Computed values

## interstitially incorporated Mo in amorphous GeSe, EF − E_VBM = Eg/2
DD-PBE0 on r2SCAN geometries results
remark: not checked against measurements; a learned potential made the glass; no lower charge was tried
energetically favored charge state: 0.00 e

## single Co interstitial in amorphous SiOₓ, x = 1.75, EF − E_VBM = Eg/2
HSE06 on r2SCAN geometries results
remark: not checked against measurements; the glass is a bond-switching model
energetically favored charge state: 1 e